DFT results

compound & symmetry & method & result \\
\hline
Hf2VSi2 & #127 & DFT-r2SCAN & density of states at the Fermi level with spin-orbit coupling 0.45 per eV per atom; cohesive energy with SOC 5.97 eV/atom \\
Ni2IrPd & #47 & DFT-r2SCAN & density of states at the Fermi level with spin-orbit coupling 0.93 per eV per atom \\
BaPt3Ge2 & #12 & DFT-r2SCAN & density of states at the Fermi level with spin-orbit coupling 0.50 per eV per atom \\
ScAl2Sn & #139 & DFT-r2SCAN & density of states at the Fermi level with spin-orbit coupling 0.32 per eV per atom \\